When the (210) face of tantalum antimonide Ta₅Sb₄ in I4/m is calculated with r2SCAN (remark: perhaps lowered by a distortion), the specific surface energy is 0.98 J/m². We ran r2SCAN on the (20-21) surface of Sc4GeN3 in P63/mmc and found that its specific surface energy is 1.83 J/m². When the (112̄2) face of Zr₅Ir₃ intermetallic in P6₁22 is calculated with r2SCAN, the specific surface energy is 1.98 J/m². When the (0001) surface of HgSbAs in P3m1 is calculated with r2SCAN+rVV10, the specific surface energy is 0.40 J/m². When the (011̄5) face of magnesium manganese telluride MgMnTe₂ in R3m is calculated with r2SCAN+rVV10 (remark: may be polar), the specific surface energy is 0.61 J/m². We ran r2SCAN on the (010) surface of Sc2Ta3Ge4 in Pnma and found that its specific surface energy is 1.66 J/m². When the (101) face of Tb₂Ir₂Sn intermetallic in C2/c is calculated with r2SCAN, the specific surface energy is 1.22 J/m². When the (001) surface of LaRuSi in P4/nmm is calculated with r2SCAN+rVV10, the specific surface energy is 0.58 J/m². We ran r2SCAN+U+rVV10 on the (010) face of sidorenkite (Na₃Mn(CO₃)(PO₄)) and found that its specific surface energy is 0.58 J/m². We ran r2SCAN on the (101̄) face of barium manganese oxide Ba₂MnO₃ in C2/c and found that its specific surface energy is 0.64 J/m². We ran r2SCAN+rVV10 on the (116) face of HgGeSb₂ in I4̄2d and found that its specific surface energy is 0.52 J/m². We ran r2SCAN+rVV10 on the (101) surface of InSn2Sb in I-42d (remark: perhaps lowered by a distortion) and found that its specific surface energy is 0.61 J/m².